Calculated properties

At the DFT (r2SCAN) level, an O atom (bonded to 4 Zn; 3.74 Å from the defect) at interstitial H (charge -1; as a hydroxyl; nearest metals Zn at 2.3 Å, In at 2.5 Å, Zn at 2.5 Å, Zn at 2.7 Å and In at 3.0 Å) in a-In-Zn-O (cation ratio In:Zn = 1:1) (remark: not checked against measurements; a learned potential made the glass; it may ionize in a larger cell; metals trap two of the electrons, and in HSE06 such forms are almost never as stable as charge +1; includes a lasting rearrangement of the glass; without the cell's charged background, about 0.2 eV higher per unit of positive charge; with the core hole its sign may differ) shows an initial-state O 1s binding-energy shift (relative to its element's mean in the defect-free film) of -0.07 eV and an initial-state O 1s binding-energy shift (relative to the same atom without the defect) of -0.01 eV.

At the DFT (r2SCAN) level, an O atom (bonded to 2 In and 1 Ga; to 2 In, 1 Ga and 1 Zn without the defect; 2.64 Å from the defect) at an O vacancy with one H 3.0 Å away (charge -1; as H on metal; the missing O was bonded to 1 In, 1 Ga and 1 Zn; the metals nearest to the vacant site are Zn at 1.6 Å, In at 2.0 Å, Ga at 2.5 Å, Zn at 3.1 Å and Zn at 3.5 Å) in a-InGaZnO$_{4}$ (cooling rate 270 K/ps) (remark: such values missed their lab check; a learned potential made the glass; it may ionize in a larger cell; metals trap two of the electrons, and in HSE06 such forms are almost never as stable as charge +1; includes a lasting rearrangement of the glass) shows a quadrupole coupling C_Q of ¹⁷O of -2.69 MHz and a field-gradient asymmetry η of 0.80.

At the rev-vdW-DF2 level, the reaction CH3OH* → CH3* + OH* on Rh(111) precovered with 11.9 O per nm² (1.01 nm² cell) (remark: this method missed its lab check on clean surfaces' barriers) shows an activation barrier from the adsorbed reactant of 2.52 eV, a reverse activation barrier from the separately adsorbed products of 1.51 eV, an energy of the transition state relative to the gas-phase reactant of 1.73 eV and an energy of the transition state less that on the clean surface, both relative to the gas of 0.56 eV.

According to r2SCAN ΔSCF on r2SCAN+rVV10 geometries, a C atom (bonded to 3 H and N; one of 8 alike) of intact adsorbed Hf(NMe2)4 on pristine InP (110) facet (θ = 0.68 nm⁻²) (remark: not checked against measurements) has a core-level C 1s binding-energy shift (relative to C bonded to 3 H and N in gaseous Hf(NMe2)4, a mean over 8 such atoms) of -0.51 eV, an initial-state part of the C 1s shift (relative to C bonded to 3 H and N in gaseous Hf(NMe2)4, a mean over 8 such atoms) of 1.10 eV and a final-state (screening) part of the C 1s shift (relative to C bonded to 3 H and N in gaseous Hf(NMe2)4, a mean over 8 such atoms) of -1.61 eV.

At the r2SCAN+rVV10 level, one H2O molecule in vitreous SnO$_{2}$ (lowest-energy interstitial site of one cell, centre 2.27 Å from the nearest pristine host atom, shortest contact with the host H···O 1.40 Å, static configuration) (remark: a learned potential made the glass; for the intact gas, which may also react with the glass) shows a harmonic wavenumber of the guest with the glass held still (7th highest mode) of 470 cm-1, a harmonic wavenumber of the guest with the glass held still (8th highest mode) of 380 cm-1 and a harmonic wavenumber of the guest with the glass held still (9th highest mode) of 340 cm-1.

According to HSE06 ΔSCF on r2SCAN+rVV10 geometries, a surface O atom (bonded to 2 Hf, and to Ga of the adsorbate; 1.7 Å below the adsorbate-free surface's top heavy atom) beside intact adsorbed GaCl3 on a-HfO$_{2}$ (6.7 OH/nm²) (θ = 0.84 nm⁻²) (remark: its lab check passed, but had no case like this; one small patch, and a learned potential made the glass; a bond of the surface opens) has a core-level O 1s binding energy (from the vacuum level of the adsorbate-free surface, calibrated to one measured line) of 535.21 eV and a core-level O 1s binding-energy shift (relative to the substrate's own line) of 0.86 eV.

At the LDA on r2SCAN+rVV10 geometries level, a free-standing (101) film of 6 cation layers cut from anatase (I41/amd) TiO2 (2×1 cell, bare, doped with 1 Ge for Ti per 39 Å² cell, dopants in the second cation layer) (remark: not checked against measurements) shows a solution energy (taking up rutile GeO2 and giving off rutile TiO2) of 0.342 eV per Ge and a change on doping in the vacuum-level step (face near the dopants minus far face) of -0.03 eV.

According to ωB97X-D3(BJ), the transition state of the gas-phase protolysis MnCp2 + CH3CH2OH → Mn(CH3CH2O)Cp + CpH (sextet path) has a magnitude of the imaginary frequency of 1061 cm-1, a total Hirshfeld charge on the first reactant's atoms of 0.09 e and a net spin population on the first reactant's atoms of 4.89.

According to DFT (r2SCAN), an O atom (bonded to 4 In; 2.75 Å from the defect) at an O vacancy with one H 3.9 Å away (charge +1; as H on metal; the missing O was bonded to 1 In and 3 Zn; the metals nearest to the vacant site are Zn at 2.0 Å, Zn at 2.1 Å, Zn at 2.4 Å, In at 2.5 Å and In at 3.0 Å) in amorphous In-Ga-Zn oxide (In:Ga:Zn = 3:1:1) (remark: not checked against measurements; a learned potential made the glass; without the cell's charged background, about 0.2 eV higher per unit of positive charge; with the core hole its sign may differ) has an initial-state O 1s binding-energy shift (relative to its element's mean in the defect-free film) of -0.12 eV and an initial-state O 1s binding-energy shift (relative to the same atom without the defect) of -0.13 eV.

According to RPBE//r2SCAN+rVV10, the etch step H(g) → H (on the site's own Si), with the surface's Si-Si parted (the first reaction of H• near the Si-Si back bond of (*Si)(*SiF)SiF2; once the site has reacted with 1 F2) on F-terminated Si(110) (one F per surface Si atom) (computational cell spanning 1.25 nm² in the surface plane) (remark: not checked against measurements) has a reaction energy (from the separated reactants to the product) of -1.00 eV.

According to hybrid DFT (HSE06), a vacant O site near the interface of amorphous Al$_{2}$O$_{3}$ on bixbyite-phase In$_{2}$O$_{3}$(001) (4.8 Å into bixbyite In$_{2}$O$_{3}$ from interface 2, site bonded to 4 In) (remark: one site in one model; not converged with the cell's size; this method missed its lab check) has a transition level above valence band of amorphous Al2O3 (+1/0) of 2.05 eV and a transition level below conduction band of amorphous Al2O3 (+1/0) of 3.39 eV.

At the harmonic transition-state theory on RPBE//rev-vdW-DF2 level, the reaction AlI* → Al* + I* on Al-terminated Al3Ta(110) precovered with 17.2 Al per nm² (1.4 nm² of surface per periodic cell) (remark: the surface itself rearranges) shows a log10 of the forward rate constant in s⁻¹ (200 °C) of 6.2, a log10 of the forward rate constant in s⁻¹ (300 °C) of 7.4, a log10 of the forward rate constant in s⁻¹ (400 °C) of 8.2, a log10 of the backward rate constant in s⁻¹ (300 °C, per site at unit coverages) of 9.9 and a log10 of the reaction probability per collision from the gas (300 °C) of 0.0.

At the PBE0-D3(BJ)/SMD//B3LYP-D4 level, aqueous oxalic acid attack breaking the Ga-O bond of Ga(OH)$_{2}$(H$_{2}$O)-OGa(OH)$_{2}$(H$_{2}$O) (Ga$_{2}$O$_{3}$ cluster model) (3 extra explicit H2O, [etchant] = 1 M, incoming ligand coordinates to the metal first) (remark: this method missed its lab check; includes the metal's uptake of water; the metal may hold too few waters; forms with a further bridge, which can be much lower, were left out) shows a Gibbs energy of the reactant complex relative to the separated reactants (25 °C) of -13.4 kJ/mol, a Gibbs energy of the first transition state relative to the separated reactants (Ga-O forms, 25 °C) of -5.7 kJ/mol, a Gibbs energy of the first intermediate relative to the separated reactants (with the bond whole and a new group other than water on the metal, 25 °C) of -35.4 kJ/mol and a Gibbs energy of the product complex relative to the separated reactants (25 °C) of -64.9 kJ/mol.

At the DFT (r2SCAN) level, an O atom (bonded to 3 Ga; 2.76 Å from the defect) (the higher in shift of 2 such) at an O vacancy holding one H (charge -1; as H on metal; the missing O was bonded to 3 Ga; nearest metals Ga at 1.6 Å, Ga at 2.1 Å, Ga at 2.2 Å, Zn at 3.2 Å and Ga at 3.6 Å) in a-Ga-Zn-O (cation ratio Ga:Zn = 5:1) (remark: not checked against measurements; a learned potential made the glass; metals trap two of the electrons; without the cell's charged background, about 0.2 eV higher per unit of positive charge; with the core hole its sign may differ) shows an initial-state O 1s binding-energy shift (relative to its element's mean in the defect-free film) of 0.38 eV and an initial-state O 1s binding-energy shift (relative to the same atom without the defect) of -0.19 eV.

According to r2SCAN+rVV10, a shorted capacitor of polar (Pca21) Hf0.5Zr0.5O2 (001) between Mo(110) electrodes (8 cation planes thick, ordered alloy, bcc Mo strained to fit the film, single domain, polarization counted from cubic fluorite, with Ge in place of all the outermost cations at its top interface, polarized toward the top interface, at the interface that the polarization points away from) (remark: not checked against measurements; an interface reacted) has an areal density of contacts from the film's Zr to the electrode's Mo of 13.9 per nm², a shortest length of contacts from the film's Zr to the electrode's Mo of 2.94 Å and a mean length of contacts from the film's Zr to the electrode's Mo of 3.39 Å.

According to r2SCAN with semicore states, a Zn atom (bonded to 4 O at 1.90 to 2.18 Å) in a-Ga-Zn-O (cation ratio Ga:Zn = 1:1) (pristine structure from quench run 4) (remark: such values missed their lab check; a learned potential made the glass) has a quadrupole coupling C_Q of ⁶⁷Zn of -34.5 MHz.